Simulation summary

Formula, Symmetry, System, Theory, Result
Ba4SeTe3, Cmmm, "Sb substituting for Se, 1 in 4", r2SCAN, "lattice constant a 9.860 Å; length of lattice vector b 13.97 Å; c-axis lattice parameter 4.961 Å; doped-site bond distance d_avg, averaged over the 6 nearest neighbours 3.544 Å; ΔV/V (per-atom volumes) 1.281 %"
In₄P₃As(11-20), "P3m1, trigonal", 10.5 Å film, r²SCAN+D3(BJ)-ATM, EA 3.89 eV
LaPtSi₂, "Cmcm, orthorhombic", "neutral vacancy on the La sublattice, 32-atom cell", SG4, average DOS within approximately ±0.4 eV of the Fermi level 0.417 states/eV per atom
VCr(111), "Fd-3m, cubic", 16.6 Å film, SevenNet-0 (machine-learned potential), γ_surf 3.13 J/m2